Computed values

| crystal | space group | case | method | remark | result |
|---|---|---|---|---|---|
| tetragonal Nb$_2$WGe$_2$ | P4/mbm | - | r²SCAN | - | enthalpy of formation -0.24 eV atom⁻¹ |
| Sc10Ga3Sb3 | P-62m | neutral Ga-on-Sb antisite, 32-atom cell, from the pure elements | r²SCAN+SOC | doubtful: it includes the strain energy of another functional's geometry | energy of formation 0.90 eV |
| Hf3Zr2C5 | I4/mmm | - | r²SCAN | - | lattice parameter along the a axis 3.302 Å; cell length c 23.34 Å; calculated density 10.15 g/cm³; ⟨d$_{NN}$⟩ 2.325 Å; shortest interatomic contact 2.309 Å |
| tetragonal Hf$_2$MoIn | P4/mmm | (110) surface plane, 9.7-Å-thick slab | MGGAC | - | E$_{vac}$ − E$_F$ 4.69 eV |
| orthorhombic W$_2$SiC | Pmm2 | - | LAK | - | near-Fermi-level density of states (DOS, window half-width ≈ 0.4 eV) 0.465 states/eV per atom |
| monoclinic Hf$_6$VC$_7$ | C2/m | neutral hafnium vacancy (Vac$_\text{Hf}$) (site 3 of 3), 42-site supercell, all Δμ = 0 relative to the elemental phases | PET-MAD-S 1.6 (machine-learned potential) | - | energy of formation 8.50 eV |
| cubic TiWMn$_4$ | F$\bar{4}$3m | neutral hydrogen interstitial (H$_\text{i}$), 24-site supercell, all Δμ = 0 relative to the elemental phases | MACE-MPA-0 (machine-learned potential) | - | energy of formation 0.14 eV |
| orthorhombic Ga$_3$AlBAs$_5$ | Imm2 | (100) surface plane, 3.8-Å-thick slab | HSE | - | calculated direct gap E$_g$,dir 1.984 eV |
| monoclinic Cd$_4$MgS$_3$TeSe | Cm | - | SevenNet-0 (machine-learned potential) | - | enthalpy of formation -0.71 eV atom⁻¹ |
| orthorhombic Ca$_6$Zn$_5$Sn | Immm | - | r²SCAN | - | enthalpy of formation -0.33 eV atom⁻¹ |
| hexagonal NbNiSn | P6$_3$/mmc | antimony-for-tin substitution (Sb$_\text{Sn}$), 1-in-12 replacement | r²SCAN+SOC | doubtful: it includes the strain energy of another functional's geometry | substitution energy E$_{sub}$ 0.04 eV |
| tetragonal Rh$_3$Pd | I4/mmm | neutral palladium vacancy (V$_\text{Pd}$), supercell size: 32 atoms, chemical potential limit: Pd-rich | r²SCAN | doubtful | energy of formation 1.54 eV |